crystal & space group & system & functional & result \\
\hline
Pd4As3Se5 & R3, no. 146 & - & r²SCAN & mean atomic volume 20 A^3/atom \\
BiCuO2 & P21/m, no. 11 & - & r2SCAN+rVV10 & formation energy from the elements -1.0 eV/atom \\
Li2BaO2 & C2/m, no. 12 & - & r²SCAN & formation energy from the elements -2.1 eV/atom \\
RbLaO2 & P63/mmc, no. 194 & - & HSE & computed VBM–CBM gap 5.0 eV \\
yttrium nickel borocarbide & I4/mmm, no. 139 & (114) surface plane, non-spin-polarized & r²SCAN & surface energy per unit area 2.0 J m⁻² \\
Ra7Ba25O32 & Pm-3m, no. 221 & - & r²SCAN & total magnetic moment per atom 0.0 μB per atom \\
BiHgO2Cl & P21/m, no. 11 & (100) surface plane & r2SCAN+rVV10 & electron affinity (semilocal DFT) 4.60 eV; ionization energy (IE) calculated with a semilocal XC functional 6.99 eV \\
CAN-type AlPO4 at 325 K and 3 bar & - & - & PBE-D3(BJ) & excess energy over the quartz structure 10.4 kJ/mol per T \\
FrGaF4 & P-62m, no. 189 & - & r²SCAN & computed direct band gap 6.30 eV \\
KTa2AsS2 & P63/mmc, no. 194 & (0001) surface plane & r2SCAN+rVV10 & electron work function 2.5 eV \\
Cu2ZnI4 & I-4, no. 82 & - & r²SCAN & mean atomic volume 31 A^3/atom \\
Si: the Si(001) surface with 1 As, 1 P and 4 H added, structure e28d6a & - & - & PBEsol & energy difference ΔE with respect to the starting configuration -4.01 eV \\